Computed values

formula, space group, theory, result
Zr5GeSb2, #140, r²SCAN, unscreened plasma energy of free electrons 2.86 eV; least unscreened plasma energy over polarisations 2.23 eV; lowest plasmon 17.45 eV; sunlight absorbed by an opaque piece 47 %; daylight through a 10 nm film 32 %; width of hyperbolic range 0.00 eV
Gd3In, Pm-3m, r²SCAN, unscreened plasma energy of free electrons 2.97 eV; lowest plasmon 12.46 eV; plasmonic quality −ε1/ε2 at 633 nm 0.35; sunlight absorbed by an opaque piece 43 %; daylight through a 10 nm film 31 %; mean interband ε2 from 800 to 2500 nm 34
ZrHf2MgN, #123, r²SCAN, unscreened plasma energy of free electrons 3.89 eV; least unscreened plasma energy over polarisations 3.70 eV; lowest plasmon 13.78 eV; sunlight absorbed by an opaque piece 48 %; daylight through a 10 nm film 27 %; width of hyperbolic range 0.00 eV
Ni4AuS8, F-43m, r²SCAN, unscreened plasma energy of free electrons 2.20 eV; lowest plasmon 21.02 eV; plasmonic quality −ε1/ε2 at 633 nm 0.02; sunlight absorbed by an opaque piece 50 %; daylight through a 10 nm film 35 %; mean interband ε2 from 800 to 2500 nm 23
Co3FeTi2, #166, r²SCAN, unscreened plasma energy of free electrons 3.51 eV; least unscreened plasma energy over polarisations 3.45 eV; lowest plasmon 9.68 eV; plasmonic quality −ε1/ε2 at 633 nm 0.17; sunlight absorbed by an opaque piece 37 %; daylight through a 10 nm film 19 %
Rh2CuZn6, C2/m, r²SCAN, unscreened plasma energy of free electrons 5.71 eV; least unscreened plasma energy over polarisations 4.89 eV; lowest plasmon 14.64 eV; plasmonic quality −ε1/ε2 at 633 nm 0.30; sunlight absorbed by an opaque piece 35 %; daylight through a 10 nm film 27 %
Zn11Ca3, #71, r²SCAN, unscreened plasma energy of free electrons 4.66 eV; least unscreened plasma energy over polarisations 4.17 eV; lowest plasmon 11.54 eV; plasmonic quality −ε1/ε2 at 633 nm 0.84; sunlight absorbed by an opaque piece 28 %; daylight through a 10 nm film 24 %
SnPtSc, #190, r²SCAN, unscreened plasma energy of free electrons 1.91 eV; least unscreened plasma energy over polarisations 1.33 eV; lowest plasmon 11.59 eV; sunlight absorbed by an opaque piece 47 %; daylight through a 10 nm film 19 %; width of hyperbolic range 0.00 eV
Zn2Pd2LaCa, #164, r²SCAN, unscreened plasma energy of free electrons 4.40 eV; least unscreened plasma energy over polarisations 3.31 eV; lowest plasmon 11.20 eV; plasmonic quality −ε1/ε2 at 633 nm 0.67; sunlight absorbed by an opaque piece 36 %; daylight through a 10 nm film 39 %
Au2AgBa2, #127, r²SCAN, unscreened plasma energy of free electrons 2.91 eV; least unscreened plasma energy over polarisations 2.80 eV; lowest plasmon 8.22 eV; plasmonic quality −ε1/ε2 at 633 nm 0.43; sunlight absorbed by an opaque piece 46 %; daylight through a 10 nm film 43 %
La2ScSi2, P4/mbm, r²SCAN, unscreened plasma energy of free electrons 2.18 eV; least unscreened plasma energy over polarisations 2.04 eV; lowest plasmon 13.41 eV; sunlight absorbed by an opaque piece 50 %; daylight through a 10 nm film 27 %; width of hyperbolic range 0.00 eV
Y2NiAg, P21/m, r²SCAN, unscreened plasma energy of free electrons 3.69 eV; least unscreened plasma energy over polarisations 2.90 eV; lowest plasmon 11.86 eV; plasmonic quality −ε1/ε2 at 633 nm 0.33; sunlight absorbed by an opaque piece 38 %; daylight through a 10 nm film 30 %